Calculations on BaSbAsBi (space group Cm) with vdW-DF-cx (remark: doubtful: it includes the strain energy of another functional's geometry) yield an enthalpy of mixing ΔH_mix from the C2/m end members BaAs₂Bi and BaSb₂Bi of 6.820 meV/atom.